Simulation summary

Within DFT (r2SCAN), Ni at the Σ7 symmetric tilt GB with (321) boundary plane and [-111] rotation axis in fcc Rh (1 solute atom per 0.81 nm²) (remark: this method missed its lab check) is found to have a minimum segregation energy over all sites, relative to a substitutional site in bulk Rh (negative if bound) of -0.23 eV.
Ta at the Rh/β-Si3N4 coincidence phase boundary, (111) plane of Rh against (0001) plane of β-Si3N4 (1 solute per 1.56 nm², 25:3 surface unit cell match, twist angle 30°, Si3N4 strain 2% and 2%) was studied in RPBE (remark: not checked against measurements; an idealized interface, with no sites tried inside the Si3N4), where its minimum segregation energy over all sites, relative to a substitutional site in bulk Rh (negative if bound) equals -0.54 eV.